| formula | space group | theory | ε$_s$ |
|---|---|---|---|
| CaSi(BO$_3$)$_2$ | No. 148 | r2SCAN | 8.4 |
| Al$_2$SnTe | No. 122 | r²SCAN and r²SCAN+rVV10 | 13.4 |
| SrTiIrO$_6$ | No. 149 | r²SCAN and HSE06 | 26.3 |
| InSbSe | No. 8 | r²SCAN and r²SCAN+rVV10 | 9.7 |
| vanadium oxyphosphate | No. 12 | r²SCAN and r²SCAN+rVV10 | 11.7 |
| KLaPdO$_3$ | No. 12 | r2SCAN | 13.7 |
| HfAuAl | F-43m | r2SCAN | 20.9 |
| ordered SnSe$_{0.5}$S$_{1.5}$ | No. 8 | r²SCAN and r²SCAN+rVV10 | 13.9 |
| zinc hypophosphite | No. 51 | r²SCAN and r²SCAN+rVV10 | 5.2 |
| BaLa$_2$In$_2$S$_7$ | No. 55 | r2SCAN | 23.9 |
| MgV$_2$Se$_4$ | No. 12 | r²SCAN and PBEsol+U | 24.0 |
| AgRhF$_6$ | No. 14 | PBEsol+U | 9.0 |